Calculated properties

r²SCAN+DMFT at 900 K with a fixed double counting, paramagnetic, with an assumed rate for phonons run on Mn₈FeGe₇N₁₆ [P-4], double counting: fixed, bands: r2scan, kelvin: 900 finished: electrical resistivity ρ of the paramagnetic phase at 900 K from DMFT = 1547 μΩ cm, Seebeck coefficient S of the paramagnetic phase at T = 900 K from DMFT = -5 μV/K